First-principles data

## ordered EuMg0.5Zn0.5 [Fm-3m]
GGA-PBE results
volume per atom: 28.9 Å³ per atom

## CaPd2Si [Pnma]
r²SCAN results
net magnetic moment μ: 0.00 Bohr magnetons per atom

## CsCrICl2 [P42/mcm]
r²SCAN+U results
mass density: 3.90 g/cm3
decomposition energy ΔEd (compound minus competing phases): 66 meV per atom

## AsSeS [P3121]
r²SCAN with spin-orbit coupling results
VB-edge spin splitting Δv from r2SCAN: 5 meV
r²SCAN spin-splitting energy ΔE at the CBM: 20 meV
r²SCAN conduction-band-edge Rashba constant: 0.14 eV Å
single-axis share of the spin texture at the conduction band minimum in r²SCAN: 39 %
overall proportion of CBM spin polarization along one axis from r2SCAN: 39 %

## InSnS2 [R-3m]
r²SCAN results
volume per atom: 23.4 Å³ per atom

## MnCuGe [F-43m]
r²SCAN results
volume per atom: 15.7 Å³ per atom

## Li2Zn2O3 [C2]
r²SCAN results
calculated energy gap: 2.42 eV

## Ni2TlP2 [I4/mmm]
r²SCAN+rVV10 results
volume per atom: 17.8 Å³ per atom

## calcium metaborate [C2/c]
r²SCAN results
modulus of elasticity in shear: 40 GPa
E: 104 GPa

## FeCoP [P42/mmc]
r²SCAN results
volume per atom: 11.7 Å³ per atom

## Co2Zn3 [P4132]
r²SCAN results
largest atomic magnetic moment: 1.68 Bohr magnetons
magnetic polarization J: 0.59 T
Fermi-level spin polarization magnitude: 30 %
FM stabilisation energy against the most favourable competing order: 70 meV per magnetic atom

## SrLaI3 [Cmc21]
r²SCAN+rVV10 results
enthalpy of formation: -1.52 eV atom⁻¹

## double perovskite NaLa2OsO6
GGA-PBE results
net magnetic moment μ: 0.00 Bohr magnetons per atom

## La2TiVO6 [R-3]
r²SCAN results
largest atomic magnetic moment: 1.86 Bohr magnetons
magnetic polarization J: 0.00 T
FM stabilisation energy against the most favourable competing order: -41 meV per magnetic atom

## AgBiSn2Se4 [R3m]
HSEsol results
calculated energy gap: 0.22 eV

## Sr2H3Cl [P-3m1]
G0W0 with the Bethe-Salpeter equation (from r²SCAN) results
calculated G0W0+BSE optical gap: 3.82 eV
lowest zero-momentum exciton energy EX (G0W0/BSE): 3.82 eV
calculated Eb of the optical-gap exciton: 0.26 eV

## chalcopyrite zinc silicon diarsenide [I-42d]
r²SCAN results
calculated energy gap: 1.43 eV
experimental value: band gap = 1.74 eV

## CuInSiS4 [I-4]
r²SCAN results
modulus of elasticity in shear: 24 GPa
E: 61 GPa

## CuNi4O5 [C2/m], transition: Néel
PBE force theorem results
θCW (magnetic force theorem): -497 K

## SbAs3Se6 [P21]
DFT-LDA results
volume per atom: 23.5 Å³ per atom

## LuFeCo [P4122]
r²SCAN results
enthalpy of formation: -0.19 eV atom⁻¹

## rubidium fluosilicate [Fm-3m]
r²SCAN+rVV10 results
net magnetic moment μ: 0.00 Bohr magnetons per atom

## NpCoGa5 [P4/mmm]
r²SCAN results
mass density: 8.91 g/cm3
decomposition energy ΔEd (compound minus competing phases): -27 meV per atom
crystal binding energy relative to isolated atoms: 3.72 eV atom⁻¹
Fermi-level density of states: 0.41 per eV per atom

## Sr2CuAuAs2 [Pmma]
r²SCAN+rVV10 results
net magnetic moment μ: 0.00 Bohr magnetons per atom

## KNbWO6 [Pmn21]
GGA-PBEsol results
volume per atom: 13.4 Å³ per atom

## TiW [Fd-3m]
r²SCAN results
volume per atom: 16.1 Å³ per atom

## FeCo2Ir2 [P63/mmc]
r²SCAN results
enthalpy of formation: -0.02 eV atom⁻¹

## LiNiWCl6 [P2221]
r²SCAN+U+rVV10 results
enthalpy of formation: -1.21 eV atom⁻¹

## Cs2GaSbBr6 [R-3]
rev-vdW-DF2 results
volume per atom: 36.9 Å³ per atom

## VPt2 [Cmcm]
r²SCAN results
net magnetic moment μ: 0.00 Bohr magnetons per atom

## Mn2TiIrO6 [R3]
r²SCAN+U results
largest atomic magnetic moment: 4.01 Bohr magnetons
magnetic polarization J: 0.96 T
Fermi-level spin polarization magnitude: 100 %
FM stabilisation energy against the most favourable competing order: 16.3 meV per magnetic atom

## Cs3ZnBr5 [I4/mcm]
r²SCAN+rVV10 results
enthalpy of formation: -1.77 eV atom⁻¹